Computed values

Task: estimate the r2SCAN meta-GGA result for monoclinic Ir2Al8Si in C2/m.
Answer: C11 297 GPa, C12 86.9 GPa, C13 71.1 GPa, C22 198 GPa, C23 93.4 GPa and C33 262 GPa

Q: What does r2SCAN meta-GGA give for monoclinic K2ZnPt2O6 in C2/m?
A: The hole effective mass along b is 4.7 m_0, the hole effective mass at 7° from the a axis is 4.8 m_0 and the hole effective mass mh* at 7° from the (001) normal is 21 m_0.

Task: estimate the r2SCAN+rVV10 result for FrAmS2 in R-3m.
Answer: magnitude of the Am spin magnetic moment with spin-orbit coupling 5.67 μB and net spin magnetic moment including spin–orbit interaction 5.84 μB per formula unit

Q: What does r2SCAN meta-GGA give for TiIr2 in Cmmm?
A: The atomic volume is 14.5 Å³/atom.

Task: estimate the r2SCAN+rVV10 result for trigonal NaLaCdCl6 in P-31c.
Answer: ΔHf -2.16 eV per atom

Task: estimate the r2SCAN meta-GGA result for orthorhombic Y2RhIrAl in Imm2.
Answer: 450 nm reflectance 44 %, 550 nm reflectance 44 %, 633 nm reflectance 51 % and 650 nm reflectance 52 %

Task: estimate the r2SCAN with spin–orbit coupling result for NaTl3Be2F8 in P-3m1.
Answer: energy separation of the spin-split valence bands 0.00 meV, valence-band spin-splitting constant 0.00 eV Å, energy separation of the spin-split conduction bands 0.00 meV and coefficient α of the linear-in-k spin splitting in the conduction band 0.00 eV Å

Q: What does r2SCAN shifted to the HSE06 gap with spin–orbit coupling give for rhombohedral RbNaTlBi in R3m?
A: The computed absorption onset relative to the band gap is 0.28 eV, the direct absorption edge (α = 10 μm⁻¹) is 0.79 eV, the direct-transition absorption coefficient α(589 nm) is 51 per μm and the ideal solar cell efficiency η (thickness L = 0.5 μm, direct absorption) is 0.7 %.

Task: estimate the r2SCAN meta-GGA result for trigonal LaZrNi2Ge2 in P-3m1 (remark: metallic, and in good metals electrons carry most of the heat).
Answer: κe at 300 K (Wiedemann–Franz, PBEsol) 14 W m-1 K-1, B/G 1.88, speed of sound (longitudinal) 5.17 km/s, shear-wave speed cs 2.88 km/s, Debye velocity 3.21 km/s, Debye temperature θD 362 K and κL,min 0.87 W m-1 K-1

Q: What does r2SCAN+U give for monoclinic Ca2HfMoO6 in P21/c?
A: The largest local spin moment inside an integration sphere is 1.10 μB and the energy by which the best altermagnetic configuration is favored over the best non-altermagnetic one is -8.8 meV per magnetic atom.

Task: estimate the r2SCAN+U+rVV10 result for monoclinic LiNi2Br6 in C2/m.
Answer: magnetic moment 0.34 μB/atom

Task: estimate the r2SCAN meta-GGA result for orthorhombic NiRh14Ir in Amm2.
Answer: magnetic moment 0.00 μB/atom

Task: estimate the r2SCAN+rVV10 result for orthorhombic Sr2AgP in Cmcm.
Answer: ΔHf -0.74 eV per atom

Task: estimate the r2SCAN+rVV10 result for monoclinic Ag2GeSbTe4 in P2/m.
Answer: occupied Sb 5s band center relative to the Fermi level -9.17 eV, n(Sb 5p) per atom summed over filled states 2.8, n(Te 5s) per atom summed over filled states 1.8, occupied Te 5s band center relative to the Fermi level -11.38 eV, n(Te 5p) per atom summed over filled states 4.4 and occupied Te 5p band center relative to the Fermi level -2.98 eV

Task: estimate the r2SCAN+rVV10 result for antimony-121 Mössbauer spectra of monoclinic BaSbSe3 in P21/c.
Answer: Sb isomer shift relative to InSb -4.38 mm/s, Sb Mössbauer quadrupole coupling constant e²qQ -4.29 mm/s, electric field gradient (EFG) Vzz at antimony nuclei 9.79 ×10²¹ V/m² and η of the EFG at Sb 0.65

Q: What does r2SCAN meta-GGA give for triclinic Ag2ZrSe3 in P1?
A: The shear modulus of elasticity is 17.8 GPa, the elastic modulus (E) is 47.3 GPa, the negative ratio of transverse to axial strain is 0.33, the density ρ is 6.53 g cm⁻³, the B is 45.0 GPa and the universal anisotropy index (5G_V/GR + KV/KR − 6) is 0.87.

Q: What does r2SCAN with spin–orbit coupling give for K2BaBe2H8 in R-3m?
A: The energy separation of the spin-split valence bands is 0.00 meV, the valence-band spin-splitting constant is 0.00 eV Å, the energy separation of the spin-split conduction bands is 0.00 meV and the coefficient α of the linear-in-k spin splitting in the conduction band is 0.00 eV Å.

Task: estimate the r2SCAN meta-GGA result for monoclinic Sr2CeOsO6 in P21/c.
Answer: energy above the hull (EAH) 52 meV per atom, cohesive energy per atom 5.97 eV per atom, density ρ 7.04 g cm⁻³ and SOC-corrected formation energy -2.705 eV per atom

Task: estimate the r2SCAN+rVV10 result for tetragonal BaSn2Te4 in I422.
Answer: CIE 1976 lightness 67, color coordinate a* -1, CIE b* 9 and C*ab 9

Task: estimate the r2SCAN+rVV10 shifted to the HSE06 gap result for orthorhombic ordered Cs0.25Rb0.75Cl in Cmmm.
Answer: long-wavelength limit of the optical refractive index n∞ 1.55, high-frequency relative permittivity 2.41, n(589 nm) 1.57, birefringence in the long-wavelength limit 0.000, Δn(589 nm) 0.000 and Abbe coefficient 50

Task: estimate the r2SCAN meta-GGA result for tetragonal Ca3Rh2Au in P4/mmm.
Answer: plasma frequency ωp 4.62 eV, Fermi-surface rms average of vF 6.71 ×10⁵ m/s, ρ0λ product 16.5 ×10⁻¹⁶ Ω m², smallest principal plasma frequency 4.07 eV, maximum Drude plasma frequency 4.87 eV and product of bulk resistivity and mean free path (ρ0λ) along the optimal axis 14.6 ×10⁻¹⁶ Ω m²

Q: What does r2SCAN meta-GGA give for orthorhombic Sr4GaGe3 in Pmm2?
A: The N(EF) is 0.25 per eV per atom.

Task: estimate the r2SCAN meta-GGA result for tetragonal Zr3MnRh2 in P4/mmm.
Answer: magnetic moment 0.00 μB/atom

Q: What does r2SCAN meta-GGA give for tetragonal Ir3InAl2 in P4/mmm?
A: The mean net atomic charge of Ir from Bader analysis is -1.79 e, the mean net atomic charge of In from Bader analysis is 0.82 e and the mean net atomic charge of Al from Bader analysis is 2.28 e.